DFT results

* (101) surface of α-cristobalite SiO2 with a single-silanol density of 4.9 nm⁻², O atom (in C4H10AlO3; bonded to H and O; donating an H bond to O) of the adsorbed product of the step O-AlEt2* + O3 → O-AlEt(CH2CH2-OOOH)* (earlier: AlEt3 monomer binds at O-H and loses Et as C2H6), coverage 0.61 per nm²: HSE06 ΔSCF on r2SCAN+rVV10 geometries (remark: not checked against measurements; the product may have lower forms; less sure, as electrons probably drifted into a level that the hole pulls down) core-level O 1s binding-energy shift (relative to O bonded to O in gaseous O3) -2.66 eV
* amorphous Al2O3 film on amorphous InGaZn4O7, O atom (bonded to 3 Zn at 1.84 to 2.28 Å and 1 In at 2.20 Å; 2.6 Å from the defect's centre; 2.8 Å into the amorphous InGaZn4O7 from the interface) at an O vacancy (charge +2; 2.2 Å into the amorphous InGaZn4O7 from the interface) in a stack: HSE06 ΔSCF (remark: atoms' shifts narrowly missed their lab check; one small model of the interface) core-level O 1s binding-energy shift (relative to the same atom without the defect) 1.17 eV
* heterostructure of SiO2 on 4H-SiC with (11-20) substrate orientation, O atom (bonded to 3 Si at 1.73 to 1.96 Å; 0.4 Å from the defect's centre; 1.1 Å into the 4H-SiC from the interface) at a C vacancy (charge 0; 0.8 Å into the 4H-SiC from the interface) in a stack: r2SCAN ΔSCF on HSE06 geometries (remark: atoms' shifts narrowly missed their lab check; one small model of the interface; atoms move off their sites; includes this model's interface dipole) core-level O 1s binding-energy shift (relative to the mean line inside the amorphous SiO2 without the defect) 0.22 eV
* HfO2/SiO2 (IL)/Si(110), O atom (bonded to 1 Si at 1.59 Å and 1 Hf at 1.97 Å with an angle of 129°; 3.0 Å from the defect's centre; 0.3 Å into the amorphous SiO2 from the SiO2/HfO2 interface nearest the channel's upper face) at an O vacancy (charge 0; 0.9 Å into the amorphous HfO2 from the SiO2/HfO2 interface nearest the channel's upper face) in a stack: HSE06 ΔSCF (remark: atoms' shifts narrowly missed their lab check; one small model of the interface) core-level O 1s binding-energy shift (relative to the mean line inside the amorphous SiO2 on the channel's upper face without the defect) -1.51 eV
* clean Rh(111), O atom (in C3NiO3; bonded to C; O-C 1.14 Å) of the adsorbed product of the step Ni(CO)4 → Ni(CO)3* + CO*, coverage 1.01 per nm²: RPBE ΔSCF on r2SCAN+rVV10 geometries (remark: not checked against measurements; the product may have lower forms; a charge-transfer final state, so the main line may lie higher) core-level O 1s binding-energy shift (relative to O bonded to C in gaseous Ni(CO)4, after adding the adsorbate-free surface's work function) -2.59 eV
* amorphous Al2O3 film on amorphous InGaZnO4, O atom (bonded to 1 Ga at 1.83 Å, 1 Al at 1.86 Å and 1 Zn at 1.98 Å; 3.0 Å from the defect's centre; 0.8 Å into the amorphous InGaZnO4 from the interface) at a Ga vacancy with added 2 H (charge -1; 2.3 Å into the amorphous InGaZnO4 from the interface) in a stack: PBEsol ΔSCF on HSE06 geometries (remark: atoms' shifts narrowly missed their lab check; one small model of the interface; includes a wider rearrangement of the stack; an unsure alignment; the passivant doesn't stay bonded at the defect) core-level O 1s binding-energy shift (relative to the mean line inside the amorphous InGaZnO4 without the defect) -0.14 eV, initial-state part of the O 1s shift (relative to the mean line inside the amorphous InGaZnO4 without the defect) -0.71 eV, final-state (screening) part of the O 1s shift (relative to the mean line inside the amorphous InGaZnO4 without the defect) 0.57 eV
* Si4O5N2/Si(001), added O atom (bonded to 2 Si at 1.63 Å with an angle of 148°; 0.6 Å into the Si from the interface) at a regular Si-Si bond with added O (charge 0; 0.9 Å into the Si from the interface) in a stack: HSE06 ΔSCF (remark: atoms' shifts narrowly missed their lab check; one small model of the interface; includes this model's interface dipole) core-level O 1s binding-energy shift (relative to the mean line inside the amorphous Si4O5N2 without the defect) -1.12 eV
* amorphous In-Ga-Zn-O (In:Ga:Zn = 1:3:2), O atom (neighbours Zn at 1.94 Å (which has 4 O), Zn at 2.01 Å (4 O), Zn at 2.06 Å (4 O), In at 2.17 Å (6 O)), defect-free, quenched sample 8: HSE06 ΔSCF on r2SCAN geometries (remark: not checked against measurements; a learned potential made the glass) core-level O 1s binding-energy shift (relative to its element's mean in the defect-free film) -0.44 eV